First-principles data

Q: What does r²SCAN+SOC give for the (110) surface of TaV4Mo5 (P4/mmm, #123) (8.7 Å film) (remark: doubtful: it includes the strain energy of another functional's geometry)?
A: The γ_surf is 2.81 J m⁻².

Q: What does r²SCAN+SOC give for the (010) surface of Hf2Mo3Si4 (P2_1/c, #14) (10.0 Å film)?
A: The γ_surf is 2.37 J m⁻².

Q: What does SevenNet-0 (machine-learned potential) give for the (110) surface of CoCu3Al (I4mm, #107) (3.8 Å film)?
A: The γ_surf is 1.56 J m⁻².

Q: What does PET-OMAD-S+D3(BJ) (machine-learned potential) give for the (11-20) surface of Ga2Al3As2Sb3 (R3m, #160) (8.4 Å film)?
A: The γ_surf is 0.82 J m⁻².

Q: What does r²SCAN give for the (010) surface of V3B4 (Immm) (6.0 Å film)?
A: The γ_surf is 4.15 J m⁻².

Q: What does r²SCAN give for the (100) surface of YCo2Si2 (I4/mmm) (7.7 Å film)?
A: The γ_surf is 2.32 J m⁻².

Q: What does EAM (force field) give for the (110) surface of Ti2MoPd (Fm-3m, #225) (4.4 Å film)?
A: The γ_surf is 1.52 J m⁻².

Task: estimate the PET-OMAD-S (machine-learned potential) result for the (10-10) surface of AgSb3 (R-3m, #166) (12.1 Å film).
Answer: γ_surf 0.51 J m⁻²

Task: estimate the r²SCAN+D3(BJ)-ATM result for the (010) surface of ScPdAu4 (C2/m, #12) (17.3 Å film).
Answer: γ_surf 1.42 J m⁻²

Q: What does r²SCAN give for the (101) surface of Zr4CoPd (P4/mcc, #124) (8.3 Å film)?
A: The γ_surf is 1.82 J m⁻².

Task: estimate the PET-OMat-S (machine-learned potential) result for the (10-10) surface of Ni3Sn (P6_3/mmc, #194) (13.6 Å film).
Answer: γ_surf 1.32 J m⁻²

Task: estimate the MS-B86bl result for the (100) surface of Mg4PdAl (I422, #97) (10.1 Å film).
Answer: γ_surf 0.92 J m⁻²